Computed values

compound & system & functional & remark & result \\
\hline
freestanding (111)-oriented cubic fluorite CeO2 (Fm-3m) film 5 cation layers thick & NH3 coverage of 3 per 51 Å² on each side & one-shot HSE06 on r²SCAN+rVV10 orbitals and geometries & not checked against measurements; some molecules are loosely bound and turn easily; sensitive to the arrangement of H; the k-mesh can miss a band edge & ionization energy averaged over both surfaces 5.71 eV \\
a free-standing (110) film of 10 cation layers cut from rock salt (Fm-3m) AlN & 2×2 cell, with 2 HF taken up on each face per 46 Å² cell & one-shot HSE06 on r²SCAN+rVV10 orbitals and geometries & this method missed its lab check; sensitive to the arrangement of H; the k-mesh can miss a band edge & mean bulk-based ionization potential (IP) of the top and bottom surfaces 5.81 eV \\
isolated slab with 6 metal-atom layers built from bulk antipolar Pbca HfO2 in the (010) orientation & indexed with a = 10.0 Å, b = 5.2 Å, c = 5.0 Å, 2 × (O → 2 F) per 50 Å² surface cell on each side & r²SCAN+rVV10 & not checked against measurements; the k-mesh can miss a band edge & ionization energy averaged over both surfaces 8.24 eV; average electron affinity (EA) of the top and bottom surfaces 3.43 eV; calculated band-gap energy (counting any surface states) 4.8 eV \\
m-HfO2 (001) slab in vacuum (P21/c, 6 cation layers) & 2×1 in-plane supercell, bare slab, 2 Dy replacing Hf plus 1 O vacancy in a 53 Å² cell, dopants in the topmost cation layer & r²SCAN+rVV10 & not checked against measurements; the k-mesh can miss a band edge; 4f levels left out & ionisation energy at the face closer to the dopants 6.69 eV; IE (face away from the dopants) 7.33 eV; electron affinity (E_vac − EC), near-dopant face 2.67 eV; EA (far face) 3.32 eV; calculated band-gap energy (counting any surface states) 4.0 eV \\
self-supporting (100)-cut sheet of tetragonal anatase (I41/amd) TiO2 made up of 8 layers of cations & (2×1) surface cell, 3 extra O in peroxide form per face per 72 Å² & one-shot HSE06 on r²SCAN+rVV10 orbitals and geometries & this method missed its lab check; the k-mesh can miss a band edge & mean bulk-based ionization potential (IP) of the top and bottom surfaces 8.35 eV \\
unsupported (111) nanosheet comprising 6 cationic layers of orthorhombic Pca21-Hf0.5Zr0.5O2 & polar axis c, Hf and Zr in alternate planes, with 1 × (OH⁻ added on the positive face and H⁺ added on the negative face), doped with 1 La for Hf and 1 interstitial H per 45 Å² cell, dopants in the outermost cation layer at the polarization's positive face & one-shot HSE06 on r²SCAN+rVV10 orbitals and geometries & not checked against measurements; sensitive to the arrangement of H; the k-mesh can miss a band edge & ionization potential (IP) on the positive-polarization side 6.96 eV; ionisation potential at the negatively polarised face 7.03 eV; electron affinity of the positive polar surface 1.34 eV; electron affinity of the negative polar surface 1.41 eV; calculated band-gap energy (counting any surface states) 5.6 eV \\
m-Hf0.5Zr0.5O2 (101) slab in vacuum (P21/c, 8 cation layers) & cations ordered in alternating Hf and Zr planes, 3 H2O per surface, in-plane cell area 41 Å² & one-shot HSE06 on r²SCAN+rVV10 orbitals and geometries & this method missed its lab check; sensitive to the arrangement of H; the k-mesh can miss a band edge & mean bulk-based ionization potential (IP) of the top and bottom surfaces 6.84 eV \\
a free-standing (-111) film of 6 cation layers cut from monoclinic (P21/c) ZrO2 & with 2 H2O taken up on each face, doped with 1 La for Zr and 1 interstitial H per 44 Å² cell, dopants in the second cation layer & r²SCAN+rVV10 & not checked against measurements; sensitive to the arrangement of H; the k-mesh can miss a band edge & ionisation energy at the face closer to the dopants 6.39 eV; IE (face away from the dopants) 6.63 eV; electron affinity (E_vac − EC), near-dopant face 2.16 eV; EA (far face) 2.40 eV; calculated band-gap energy (counting any surface states) 4.2 eV \\